DFT results

In3Ga3As4Bi2 (P3m1) was studied in PBEsol, where its DOS within ~0.4 eV of E_F equals 0.133 states/eV per atom, its arithmetic mean of the Voigt and Reuss shear moduli equals 21.72 GPa, its VRH-averaged elastic modulus E equals 56.97 GPa, its C11 equals 82.49 GPa, its C12 equals 35.57 GPa and its C13 equals 31.92 GPa. Within SevenNet-l3i5 (machine-learned potential), intermetallic MgNi2Ga (P4/mmm) is found to have a bulk modulus B of 139 GPa. Within PET-OMAD-S (machine-learned potential), Cu3In (Pm-3m) (on the lattice of Ag3In) (remark: without LO-TO splitting) is found to have a highest phonon wavenumber at q = 0 (without LO–TO splitting) of 101 cm^-1. Within r²SCAN, Ac2Cs2SeS3 (Pm) is found to have a minimum first-shell distance around Ac of 3.014 Å and a longest Ac–neighbour distance in the first coordination sphere of 3.138 Å.